Q: What does r2SCAN give for V2Si (I4/mcm, no. 140)?
A: The V/N is 13.1 A^3/atom.